When AlP (F-43m) with O on 1.56% of the P sites (3.8×10²⁰ cm⁻³) (periodic array of neutral dopants, at the undoped r2SCAN lattice, site symmetry 3m, no spin-orbit coupling) is calculated with TASK on r2SCAN geometries (remark: not checked against measurements), the dopant scattering potential for electrons (rms matrix element times cell volume, between states 1.15 Å⁻¹ apart and 0.00 eV from the band edge) is 96 eV Å³. We ran a mean-field microkinetic model on rev-vdW-DF2 (worse than guessing on published processes) on thermal atomic layer deposition of molybdenum from Mo(N(CH3)2)4 and B2H6 on the Mo(111) surface (doses: 10 Pa for 2 s then 100 Pa for 10 s, with 5 s purges) (remark: this model missed its lab check; the model has no sink for the precursor's carbon, so any that stays limits growth; saturation is unsure, as dense layers rebuild the surface; no growth of Mo, with solid B favoured; that may be false, as this functional puts deposition too far uphill) and found that its net Mo growth per cycle (200 °C) is 0.00 atoms/nm², its net Mo growth per cycle (300 °C) is 0.00 atoms/nm² and its net Mo growth per cycle (400 °C) is 0.00 atoms/nm². When Zr on Al's site next to a vacancy of Al in wurtzite AlN in P63mc (charge -1, spin 1/2, about C1 symmetry, nucleus: Zr with 5 N at 1.93 to 2.52 Å, part of the defect, 4.27 Å from the atom with the most spin) is calculated with HSE06, the net spin on the atom (in its Voronoi cell) is 0.001 electrons. When an unsupported (111) nanosheet comprising 5 cationic layers of orthorhombic Pca21-ZrO2 (polarization along c, HCl adsorbed on both sides, 1 per side per 46 Å² surface cell) is calculated with r2SCAN+rVV10 (remark: the same calculation in HSE06 missed its lab check; it may have no barrier to the lower form; sensitive to the arrangement of H; only metastable; the k-mesh can miss a band edge), the ionisation energy (from the bulk band edge, polarization's positive face) is 7.54 eV.